{"formula": "rutile TiO2", "sg": "P42/mnm", "case": "interstitial H, charge 0, spin 1/2, about C1 symmetry, nucleus: Ti with 6 O at 1.90 to 2.01 Å, 3.56 Å from the atom with the most spin", "xc": "r2SCAN on HSE06 geometries", "remark": "not checked against measurements", "quadrupole coupling eQVzz/h of ⁴⁷Ti [MHz]": -15.1}